r²SCAN+rVV10 run on CBr2Te4 (Pna2_1) (remark: doubtful) finished: conduction-band effective mass = 0.44 mₑ